Calculated properties

RPBE//r2SCAN+rVV10 predicts that the reaction O-WF5* + H2S → O-WF4(SH)* + HF (co-reactant's ligand exchange; following O-H* + WF6 → O-WF5* + HF; the grafted W is bonded to one O of the surface) on α-cristobalite SiO2(101) with 4.9 single silanols per nm² (1.63 nm² cell) (remark: r2SCAN+rVV10 missed its lab check on barriers; a higher saddle may lie on the way) has an E$_a$ (from the adsorbed state) of 1.37 eV, a transition-state energy relative to the separated reactants of 1.39 eV, a reverse barrier from the adsorbed products of 0.64 eV and an overall activation energy (maximum energy increase from any state to any later state, including desorption) of 1.39 eV.